Calculated properties

Q: What does r2SCAN give for the neutral $\mathrm{Va_{Se}}$ defect (site 2 of 2) in monoclinic Pb$_{5}$S$_{2}$Se$_{2}$Te in Cm (cell size N$_{atoms}$ = 30)?
A: The average outward relaxation of the first-neighbor shell around the defect is -0.112 Å and the max. displacement of host atoms is 0.324 Å.

Task: estimate the r2SCAN+D3(BJ)-ATM result for the orthorhombic CdCaBaSb$_{2}$(100) surface in Cmc2$_{1}$ (slab thickness = 9.4 Å).
Answer: calculated direct band gap 1.100 eV

Task: estimate the PBEsol result for the $\mathrm{Ga_{Sn}}$ defect (8-fold site) in hexagonal Sn$_{4}$Hf$_{5}$ in P6$_{3}$/mcm (substituted fraction x = 1/16).
Answer: substitutional energy -0.7 eV

Task: estimate the MS-PBEl result for orthorhombic Al$_{8}$Pt$_{2}$RhIr$_{5}$ in Fmmm (remark: doubtful: it includes the strain energy of another functional's geometry).
Answer: heat of formation -1.0 eV atom⁻¹

Q: What does r2SCAN give for tetragonal AgAu$_{4}$Nb in P4/mmm?
A: The cell parameter a is 2.936 Å and the unit cell dimension c is 12.15 Å.

Q: What does r2SCAN give for a neutral Ti vacancy (14-fold site) in Ti2Ru in P4/mmm (24-atom cell, Ti-rich)?
A: The defect formation enthalpy ΔH$_{f}$ is 2.8 eV.

Q: What does PBEsol give for Sn-site Ga in a sheet of HfMoSn2Se8 (1 in every 6 substituted) (remark: doubtful: the cells may differ in a second way, such as a distortion that only some of them made, so their differences needn't come from the stated change)?
A: The work function is 5.5 eV.

Task: estimate the r2SCAN+rVV10 result for the trigonal GaMnInF$_{6}$(11-20) surface in P312 (slab thickness = 8.1 Å).
Answer: highest spin magnetic moment among all atomic sites 4.426 Bohr magnetons

Q: What does r2SCAN give for the (010) surface of CaZr5N6 in C2/m (14.6 Å film)?
A: The surface energy γ is 3.2 J m-2.

Q: What does HSE06 give for HfZrIr2Sb2 in P-42m?
A: The heat of formation is -0.9 eV atom⁻¹.

Task: estimate the r2SCAN result for Sn substituting for P (next to 4 Al) in GaAl5N3P3 in P3m1 (1 in 12) (remark: doubtful).
Answer: substitutional energy 3.6 eV

Task: estimate the PBEsol result for the $\mathrm{Ba_{K}}$ defect in monoclinic PbKF$_{2}$Br in C2/c (substituted fraction x = 1/6).
Answer: substitutional energy -0.4 eV

Task: estimate the SevenNet-l3i5 (machine-learned potential) result for the (0001) surface of MgFe6Ge4 in R-3m (13.0 Å film).
Answer: surface energy γ 1.3 J m-2

Task: estimate the PET-OMAD-S (machine-learned potential) result for the $\mathrm{Sn_{Ti}}$ defect in L12 Pd$_{3}$Ti (substituted fraction x = 1/8).
Answer: substitutional energy 0.6 eV

Q: What does SevenNet-0 (machine-learned potential) give for the $\mathrm{Ga_{Si}}$ defect in orthorhombic InCuSiO$_{4}$ in Imma (substituted fraction x = 1/6)?
A: The substitutional energy is 2.5 eV.

Task: estimate the TASK result for the orthorhombic cesium tetrachloroaluminate(100) surface in Pnma (slab thickness = 11.6 Å).
Answer: ionization potential (IP) 7.8 eV

Task: estimate the SCAN result for the (100) surface of RbNaO in P4/nmm (6.1 Å film).
Answer: E$_{vac}$ − E$_{CBM}$ 1.3 eV

Q: What does r2SCAN give for the $\mathrm{Bi_{Sb}}$ defect (5-fold site) in tetragonal Pd$_{4}$ScBa$_{2}$Sb$_{3}$ in P-4m2 (doped with 6.67% bismuth)?
A: The cell parameter a is 4.673 Å, the unit cell dimension c is 11.13 Å, the average distance from the impurity site to the 5 nearest atoms is 2.885 Å and the ΔV$_{atom}$/V$_{atom}$ is 0.519 %.

Q: What does PBEsol give for the $\mathrm{Ti_{Ta}}$ defect in monoclinic Mo$_{2}$W$_{3}$Ta$_{2}$ in C2/m (substituted fraction x = 1/8)?
A: The mean density of states in a window of roughly ±0.4 eV centred on E$_{F}$ is 0.597 states/eV per atom.

Q: What does HSE06 give for the tetragonal BiIn$_{3}$Te$_{4}$(100) surface in I4/mmm (slab thickness = 12.5 Å) (remark: doubtful)?
A: The mean density of states in a window of roughly ±0.2 eV centred on E$_{F}$ is 0.386 states/eV per atom.

Q: What does PBEsol give for tetragonal Pt$_{4}$Rh$_{4}$Mo in I4/mmm?
A: The lowest q = 0 optical phonon frequency ν$_{opt}$ (minus sign if imaginary) is 111.7 cm⁻¹.

Task: estimate the HSE06 result for the (110) surface of ScHfAu4 in P4/mmm (5.0 Å film).
Answer: calculated band-gap energy 0.0 eV

Task: estimate the LDA result for a nanosheet of monoclinic Ga$_{2}$In$_{2}$S$_{3}$Se in Cm (2L) (remark: doubtful).
Answer: ionization potential (IP) 6.1 eV

Task: estimate the BEEF-vdW result for the orthorhombic Ga$_{2}$ZnSr(001) surface in Cmcm (slab thickness = 10.1 Å) (remark: doubtful: it includes the strain energy of another functional's geometry).
Answer: surface energy γ 0.8 J m-2